First-principles data

PdCu6Zn [P-6m2], Cd substituting for Pd, 1 in 6; r2SCAN; unit-cell edge length a: 5.177 Å; c: 4.229 Å; mean dopant-site bond length (CN = 12): 2.633 Å; volume change per atom: 0.758 %